{"compound": "InGaZnO₄ in the amorphous phase", "system": "O atom (bonded to 1 In, 1 Ga and 1 Zn; 2.63 Å from the defect) at interstitial H (charge -1; as H on metal; nearest metals Ga at 1.8 Å, In at 2.0 Å, Zn at 2.3 Å, Ga at 2.9 Å and In at 3.2 Å)", "method": "r²SCAN", "remark": "not checked against measurements; a learned potential made the glass; usually not the lowest form at this charge; includes a lasting rearrangement of the glass; without the cell's charged background, about 0.2 eV higher per unit of positive charge; with the core hole its sign may differ", "initial-state ΔBE(O 1s) vs. the O mean in the defect-free film [eV]": 0.16, "initial-state oxygen 1s core-electron binding energy minus that of the same atom without the defect [eV]": -0.14}
{"compound": "amorphous indium gallium zinc oxide with an atomic ratio of In:Ga:Zn = 3:1:2", "system": "O atom (bonded to 3 In and 1 Zn; 3.33 Å from the defect) at an O vacancy (charge 0; the missing O was bonded to 3 In and 1 Zn; nearest metals Zn at 1.6 Å, In at 1.9 Å, In at 2.5 Å, In at 2.9 Å and In at 3.1 Å)", "method": "r²SCAN", "remark": "not checked against measurements; a learned potential made the glass; it may ionize in a larger cell; with the core hole its sign may differ", "initial-state ΔBE(O 1s) vs. the O mean in the defect-free film [eV]": 0.07, "initial-state oxygen 1s core-electron binding energy minus that of the same atom without the defect [eV]": 0.33}
{"compound": "amorphous indium gallium zinc oxide with an atomic ratio of In:Ga:Zn = 2:2:1", "system": "O atom (bonded to 2 In and 2 Ga; to 1 In and 2 Ga without the defect; 2.69 Å from the defect) at interstitial H (charge -1; as H on metal; nearest metals Ga at 1.7 Å, Zn at 1.7 Å, In at 3.0 Å, Ga at 3.0 Å and In at 3.2 Å)", "method": "r²SCAN", "remark": "not checked against measurements; a learned potential made the glass; usually not the lowest form at this charge; includes a lasting rearrangement of the glass; without the cell's charged background, about 0.2 eV higher per unit of positive charge; with the core hole its sign may differ", "initial-state ΔBE(O 1s) vs. the O mean in the defect-free film [eV]": 0.12, "initial-state oxygen 1s core-electron binding energy minus that of the same atom without the defect [eV]": 0.15}
{"compound": "amorphous indium gallium zinc oxide with an atomic ratio of In:Ga:Zn = 4:2:3", "system": "O atom (bonded to 2 In and 1 Zn; 3.42 Å from the defect) at interstitial H (charge -1; as H on metal; nearest metals In at 1.8 Å, In at 2.2 Å, Zn at 2.4 Å, In at 2.5 Å and In at 3.1 Å)", "method": "r²SCAN", "remark": "not checked against measurements; a learned potential made the glass; usually not the lowest form at this charge; without the cell's charged background, about 0.2 eV higher per unit of positive charge; with the core hole its sign may differ", "initial-state ΔBE(O 1s) vs. the O mean in the defect-free film [eV]": -0.45, "initial-state oxygen 1s core-electron binding energy minus that of the same atom without the defect [eV]": -0.19}
{"compound": "amorphous InZnO_x (In/Zn = 1/3)", "system": "O atom (bonded to 2 In and 2 Zn; 2.94 Å from the defect) at interstitial H (charge +1; as a hydroxyl; nearest metals Zn at 2.2 Å, Zn at 2.3 Å, In at 2.7 Å, In at 2.8 Å and Zn at 2.9 Å)", "method": "r²SCAN", "remark": "not checked against measurements; a learned potential made the glass; without the cell's charged background, about 0.2 eV higher per unit of positive charge; with the core hole its sign may differ", "initial-state ΔBE(O 1s) vs. the O mean in the defect-free film [eV]": 0.02, "initial-state oxygen 1s core-electron binding energy minus that of the same atom without the defect [eV]": 0.05}
{"compound": "amorphous InGaO_x (In/Ga = 1/5)", "system": "O atom (bonded to 3 Ga; 3.28 Å from the defect) at an O vacancy holding two H (charge 0; as two H on metals; the missing O was bonded to 3 Ga; nearest metals Ga at 2.0 Å, Ga at 2.0 Å, Ga at 2.5 Å, Ga at 3.2 Å and Ga at 3.6 Å)", "method": "r²SCAN", "remark": "not checked against measurements; a learned potential made the glass; with the core hole its sign may differ", "initial-state ΔBE(O 1s) vs. the O mean in the defect-free film [eV]": -0.15, "initial-state oxygen 1s core-electron binding energy minus that of the same atom without the defect [eV]": -0.03}
{"compound": "amorphous InZnO_x (In/Zn = 1/5)", "system": "O atom (bonded to 4 Zn; 3.79 Å from the defect) at interstitial H (charge +1; as a hydroxyl; nearest metals Zn at 2.5 Å, Zn at 2.5 Å, Zn at 2.5 Å, Zn at 2.6 Å and Zn at 2.7 Å)", "method": "r²SCAN", "remark": "not checked against measurements; a learned potential made the glass; without the cell's charged background, about 0.2 eV higher per unit of positive charge; with the core hole its sign may differ", "initial-state ΔBE(O 1s) vs. the O mean in the defect-free film [eV]": -0.03, "initial-state oxygen 1s core-electron binding energy minus that of the same atom without the defect [eV]": 0.15}
{"compound": "amorphous indium gallium zinc oxide with an atomic ratio of In:Ga:Zn = 2:1:1", "system": "O atom (bonded to 3 In; 3.10 Å from the defect) at interstitial H (charge -1; as H on metal; nearest metals Zn at 1.6 Å, In at 1.8 Å, In at 3.2 Å, In at 3.4 Å and Ga at 3.5 Å)", "method": "r²SCAN", "remark": "not checked against measurements; a learned potential made the glass; usually not the lowest form at this charge; includes a lasting rearrangement of the glass; without the cell's charged background, about 0.2 eV higher per unit of positive charge; with the core hole its sign may differ", "initial-state ΔBE(O 1s) vs. the O mean in the defect-free film [eV]": -0.06, "initial-state oxygen 1s core-electron binding energy minus that of the same atom without the defect [eV]": 0.27}